formula, symmetry, theory, remark, result, lab value
Rb2CoCrS4, C2, DFT (r2SCAN), -, theoretical energy band gap 0.10 eV, -
triclinic NiAl3O6 (nickel aluminum oxide), P1, r2SCAN+U, -, atomic volume 8.7 A^3/atom, -
orthorhombic CdFeO3 (cadmium iron oxide), Pnma, r2SCAN+U, -, atomic volume 10.6 A^3/atom, -
monoclinic La4Co2O9 (lanthanum cobalt oxide), P2, r2SCAN+U, -, mass density 7.02 g cm⁻³; decomposition energy (negative if stable) 76 meV per atom, -
hexagonal intermetallic Pd2Sn, P-62m, DFT (PBE), -, formation energy -0.53 eV atom⁻¹, -
hexagonal intermetallic LuRe2, P6_3/mmc, DFT (r2SCAN), -, mass density 16.92 g cm⁻³; atomisation energy per atom 6.82 eV atom⁻¹; density of states at the Fermi level 0.68 per eV per atom, -
Ta2Fe3Ni, P63/mmc, DFT (r2SCAN), -, mass density 12.43 g cm⁻³; decomposition energy (negative if stable) 27 meV per atom; atomisation energy per atom 5.88 eV atom⁻¹; density of states at the Fermi level 1.00 per eV per atom, -
cubic intermetallic NaBe13, Fm-3c, r2SCAN+rVV10, -, magnetic moment 0.00 μB per atom, -
cubic intermetallic Sc8Ru4Rh3, Pm-3m, DFT (r2SCAN), -, atomic volume 17.3 A^3/atom, -
trigonal hydrogen silsesquioxane, P321, DFT (PBE), -, mass density 1.38 g cm⁻³; decomposition energy (negative if stable) 17 meV per atom; atomisation energy per atom 5.06 eV atom⁻¹, H2Si2O3 (R-3): density = 1.88 g/cm³ (293 K)
trigonal HfZnP2 (hafnium zinc phosphide), P3m1, hybrid DFT (HSE06), -, formation energy -0.74 eV atom⁻¹, -
monoclinic tricobalt tetrasulfide, C2/m, DFT (r2SCAN), -, magnetic moment 0.00 μB per atom, -
cubic intermetallic Ti3Mo, Fm-3m, DFT (r2SCAN), -, atomic volume 16.5 A^3/atom, -
triclinic calcium ferrite, P-1, r2SCAN+U, -, formation energy -2.14 eV atom⁻¹, "CaFe2O4 (Pnma): formation enthalpy = -1530.9 kJ/mol, or -2.2667 eV/atom (298 K)"
monoclinic OsReAsS3, P2_1, r2SCAN+rVV10, -, atomic volume 16.1 A^3/atom, -
monoclinic potassium hexafluorocobaltate(III), C2/m, r2SCAN+U, the magnetic order is undecided, magnetic moment 0.00 μB per atom, -
Mn3Fe2O2F8, P42/mnm, r2SCAN+U, -, magnetic moment 0.33 μB per atom, -
NaFeIr2O8, C2/c, r2SCAN+U, -, magnetic moment 0.00 μB per atom, -
PtAu, R3m, DFT (r2SCAN), -, maximum local magnetic moment 0.15 μ_B; volume magnetization μ0M 0.04 T; absolute DOS spin polarization at EF 3 %; energy of the lowest non-ferromagnetic order relative to the ferromagnetic state 0.0 meV per magnetic atom, -
cubic CsFeTiO4 (cesium iron titanium oxide), F-43m, DFT (r2SCAN), -, maximum local magnetic moment 3.63 μ_B; volume magnetization μ0M 0.00 T; energy of the lowest non-ferromagnetic order relative to the ferromagnetic state -17 meV per magnetic atom, -
Sm3Te4, I-43d, DFT (r2SCAN), 4f moments left out, magnetic moment 0.00 μB per atom, -
tetragonal intermetallic K2PtBi2, P4/mbm, r2SCAN+rVV10, -, atomic volume 30.6 A^3/atom, -
ReF4, Fdd2, DFT (r2SCAN), -, formation energy -2.21 eV atom⁻¹, -
monoclinic KLaSiS4, P2_1, hybrid DFT (HSE06), -, theoretical direct gap Eg^dir 3.82 eV, -
hexagonal intermetallic Hf5Pd3, P6_3/mcm, DFT (r2SCAN), -, atomic volume 19.3 A^3/atom, -
orthorhombic MgIr5B3 (magnesium iridium boride), Imm2, DFT (r2SCAN), -, mass density 14.85 g cm⁻³; atomisation energy per atom 6.47 eV atom⁻¹; density of states at the Fermi level 0.387 per eV per atom, -
RbK2Au3As2, R-3m, r2SCAN+rVV10, -, magnetic moment 0.00 μB per atom, -
KFe3O5, C2/m, r2SCAN+U, -, maximum local magnetic moment 3.93 μ_B; volume magnetization μ0M 0.00 T; energy of the lowest non-ferromagnetic order relative to the ferromagnetic state -226 meV per magnetic atom, -
tetragonal Sr2Cu3O4Cl2, I4/mmm, DFT (PBE), -, mass density 4.20 g cm⁻³; decomposition energy (negative if stable) 16 meV per atom; atomisation energy per atom 4.17 eV atom⁻¹; density of states at the Fermi level 0.23 per eV per atom, -
monoclinic LuAuTe2 (lutetium gold telluride), C2/m, r2SCAN+rVV10, -, mass density 7.60 g cm⁻³; decomposition energy (negative if stable) 157 meV per atom; atomisation energy per atom 4.15 eV atom⁻¹, -
trigonal Nb2CBi, P-3m1, DFT (r2SCAN), -, atomic volume 18.2 A^3/atom, -
monoclinic N3S4Br, P2_1/m, r2SCAN+D4, -, atomic volume 21.6 A^3/atom, -